Computed values

formula, symmetry, system, method, remark, segregation energy at the site closest to the fault plane (negative = bound) [eV]
silicon carbide, F-43m, "Si substituting for C at the (110) antiphase boundary, after a lateral shift from the ideal structure, charge state 0", DFT (r2SCAN), not checked against measurements; the reference site may not be converged, -2.626